GGA-PBEsol gives Ni5Pd in P-6m2, No. 187 a lowest optical phonon at the zone centre (negative if imaginary) of 60.69 cm⁻¹.